Q: What does r2SCAN meta-GGA give for ZrNb₂C₂ (R-3m)?
A: The density is 7.29 g/cc, the energy relative to competing phases is 3 meV atom⁻¹, the cohesive energy is 7.51 eV/atom and the total DOS at the Fermi energy is 0.23 per eV per atom.

Q: What does GGA-PBEsol give for TaFeGe (Pnma)?
A: The density is 12.46 g/cc, the energy relative to competing phases is -46 meV atom⁻¹ and the total DOS at the Fermi energy is 0.82 per eV per atom.